DFT results

Calculations on Si on Zr's site next to interstitial H in monoclinic ZrO2 (P21/c) (charge 0, spin 1/2, about C1 symmetry, nucleus: O with 1 Si at 1.63 Å and 2 Zr at 2.13 to 2.24 Å, 1.63 Å from the atom with the most spin) with r²SCAN on HSE06 geometries (remark: this charge is never the stable one; in a test radical the isotropic part was over 25% off the all-electron value) yield a ¹⁷O Fermi contact term of -46.9 MHz and an A_dip(¹⁷O) (A∥ = A_iso + 2A_dip) of -8.67 MHz.